Task: estimate the r²SCAN+D3(BJ) result for Sn2S3Se in C2/m.
Answer: mean atomic volume 23.8 Å^3/atom

Task: estimate the PBEsol result for the (0001) surface of Hg3Li in P63/mmc (12.0 Å film) (remark: doubtful: it includes the strain energy of another functional's geometry).
Answer: surface energy γ 0.59 J/m^2

Q: What does PBE+D2 give for the (001) surface of MgMnGe in P4/nmm (19.3 Å film) (remark: doubtful)?
A: The spin polarization ratio near the Fermi energy is -24.26 %.

Task: estimate the PBE result for trigonal WCrN2 in P3m1 (remark: doubtful).
Answer: D(E) averaged from about 0.4 eV below to about 0.4 eV above E_F 0.586 states/eV per atom

Q: What does PBEsol give for orthorhombic MnNbO4 in Cmmm?
A: The highest spin moment of any atom is 3.014 μ_B.

Task: estimate the r²SCAN+D3(BJ) result for monoclinic Al6NP2As3 in Cm.
Answer: electron effective mass m* 0.24 m_e

Task: estimate the WC result for the (100) face of monoclinic Mn2Fe2Co in C2/m (t_film = 11.5 Å).
Answer: D(E) averaged from about 0.2 eV below to about 0.2 eV above E_F 1.183 states/eV per atom, spin polarization ratio near the Fermi energy 20.81 % and highest spin moment of any atom 3.275 μ_B

Task: estimate the PBEsol result for the (100) surface of CoPtGeSi in P21 (14.4 Å film).
Answer: calculated electronic band gap 0.00 eV

Task: estimate the PW91 result for the (110) face of orthorhombic ordered MnGa0.5Al0.5 in Pmmm (t_film = 13.0 Å) (remark: doubtful: it includes the strain energy of another functional's geometry).
Answer: surface energy γ 1.50 J/m^2

Task: estimate the PET-MAD-S 1.6 (machine-learned potential) result for the (100) face of α-potassium acid fluoride in I4/mcm (t_film = 14.0 Å).
Answer: surface energy γ 0.29 J/m^2

Task: estimate the PBEsol result for the (110) face of tetragonal ZrCd2 in I4/mmm (t_film = 6.6 Å).
Answer: mean NN distance 2.990 Å, distance between the top and bottom atomic planes of the slab 4.489 Å and separation of the closest pair of atoms 2.978 Å

Task: estimate the EAM (force field) result for the (0001) surface of D019 WCo3 in P63/mmc (8.2 Å film).
Answer: surface energy γ 1.80 J/m^2

Q: What does PBEsol give for the (010) face of monoclinic ordered Sb2Se1.5Te1.5 in C2/m (t_film = 6.2 Å)?
A: The ionisation energy is 4.77 eV.

Task: estimate the PBEsol result for tetragonal ordered PbSe0.5Te0.5 in P4mm.
Answer: mean atomic volume 31.3 Å^3/atom

Q: What does r2SCAN give for a substitutional titanium impurity at the scandium site (site 1 of 2) in hexagonal ScAuSi in P-6m2 (with 12.5% titanium)?
A: The unit-cell edge length a is 4.210 Å, the cell parameter along the c axis is 6.834 Å, the average bond length at the dopant site (14 nearest neighbors) is 3.027 Å and the relative variation of the volume per atom is -1.066 %.

Task: estimate the PBE result for the (010) surface of PdNiGe2 in P21/m (7.1 Å film).
Answer: surface energy γ 1.21 J/m^2